HgBe2Se3 [Fdd2] | r2SCAN+rVV10 | conduction-band effective mass: 0.24 m₀
Hf4C3(010) slab [C2/c, No. 15] | r2SCAN | γ_surf: 2.73 J/m^2
SrLa2Cu6 [P6/mmm, No. 191] | r2SCAN | shear modulus of elasticity: 16 GPa | tensile modulus: 45 GPa
LaMgGeSi [I4_1/amd, No. 141], C in an interstitial position | r2SCAN | single-atom carbon binding energy in the host: -1.58 eV | volume change on inserting one C atom: 10.7 Å3 | net spin moment change of the simulation cell after inserting one carbon atom: 0.00 μB
Ca3GeBr2 [Immm] | HSE06 | V/N: 29.8 A^3/atom
Gd7LuNb8O32 [C2, No. 5] | HSE06 | calculated band-gap energy (incl. SOC): 5.24 eV
RuZn6(110) slab [Fm-3m, No. 225] | r2SCAN | γ_surf: 1.39 J/m^2
normal spinel MgAl2O4 | PBE0 | calculated energy band gap: 7.94 eV